At the RPBE ΔSCF on r2SCAN+rVV10 geometries level, a surface Ir atom (bonded to 9 Ir, and to N of the adsorbate; 1.1 Å below the adsorbate-free surface's top heavy atom) beside reacted SiH(NMe2)3 (rearranged) on O-covered Ir(111) (0.25 ML, fcc sites, 2×2) (adsorbed at a surface density of 0.98 × 10¹⁴ per cm²) (remark: its lab check passed, but had no case like this; other products may be lower) shows an Ir 4f7/2 binding energy (referenced to the Fermi level, calibrated to one measured line) of 60.63 eV and a XPS chemical shift of Ir 4f7/2 from the substrate component of -0.17 eV.